compound  space group  system  functional  remark  result
gas-phase dissociative ionization e⁻ + Ru(CO)(tBu-dad) → Ru(CO)⁺ + tBu-dad + 2 e⁻  -  tBu-dad: 1,4-di-tert-butyl-1,4-diazabutadiene  PBE0-D3(BJ)//ωB97X-D3(BJ)  not checked against measurements; a ground state's spin is unsure  thermochemical threshold at 0 K 10.34 eV
3C-silicon carbide  -  (H(i) + B(C)) complex, 3C polytype, charge +1, spin 1/2, about C2v symmetry, nucleus: Si with 1 H at 1.72 Å, 3 C at 1.84 to 1.89 Å and 1 B at 2.03 Å, 2.03 Å from the atom with the most spin, mean of 2 alike  PBEsol on HSE06 geometries  probably depends on the cell's size; the isotropic part lacks core polarization  isotropic part of the ²⁹Si hyperfine tensor 6.54 MHz; anisotropic HF interaction constant b for ²⁹Si (defined by A∥ = a + 2b) -0.49 MHz
adsorbed AlH3(N(CH3)3) on RhAl(110) with mixed Al/Rh termination and a precoverage of 3.0 CH2CHCH2 per nm²  -  1.01 nm² cell  r2SCAN+rVV10//rev-vdW-DF2  the same calculation in rev-vdW-DF2 missed its lab check on clean surfaces; it may split as it lands  ΔE_ads relative to the clean surface (positive = weaker adsorption) 0.86 eV
amorphous In-Zn mixed oxide with a molar In-to-Zn ratio of 1:1  -  Zn atom (bonded to 4 O; 3.39 Å from the defect) at an O vacancy (charge +2; the missing O was bonded to 4 In; nearest metals In at 2.6 Å, In at 2.7 Å, In at 2.7 Å, In at 2.8 Å and Zn at 3.4 Å)  LAK on r2SCAN geometries  such values missed their lab check; a learned potential made the glass; includes a lasting rearrangement of the glass  ⁶⁷Zn NQCC (C_Q) 18.8 MHz
zinc-blende InP  F-43m  Sn on In's site next to a vacancy of P, charge +2, atom: In with 3 P at 2.50 to 2.51 Å, 2.9 Å from the defect  PBEsol ΔSCF on r2SCAN geometries  such values missed their lab check, which had only other elements; one k-point can split like atoms by about 0.3 eV  In 3d binding energy shift with respect to the pristine bulk 0.85 eV
bare GaN(10-10)  -  surface N atom (bonded to 3 Ga, and to Ru of the adsorbate; 0.1 Å below the adsorbate-free surface's top heavy atom) beside reacted RuO4 (split into O3Ru (on Ga and N) and O (on Ga)), coverage 1.01 per nm²  r2SCAN+rVV10  other products may be lower  shortest N-Ga bond distance 1.91 Å; longest N–Ga bond 1.94 Å; substrate–adsorbate bond distance d(N–Ru) 2.13 Å
reaction Al(CH3CH(CH2)CH3)2(hfac)* → Al(CH3CH(CH2)CH3)(hfac)* + CH3CH(CH2)CH3* on Al/Cu-terminated η2-CuAl(001) (axes b < c < a)  -  hfac: hexafluoroacetylacetonate  RPBE//rev-vdW-DF2  this method puts whole depositions too far uphill  ΔE_rxn (species adsorbed separately) -0.90 eV
amorphous 3:1:1 indium-gallium-zinc oxide  -  O atom (bonded to 4 In; 3.00 Å from the defect) at an O vacancy (charge +2; the missing O was bonded to 4 In; nearest metals In at 2.2 Å, In at 2.4 Å, In at 2.5 Å, In at 2.8 Å and Zn at 3.3 Å)  HSE06 on r2SCAN geometries  such values missed their lab check; a learned potential made the glass; includes a lasting rearrangement of the glass; the sign means little, as η is near 1  ¹⁷O C_Q -2.68 MHz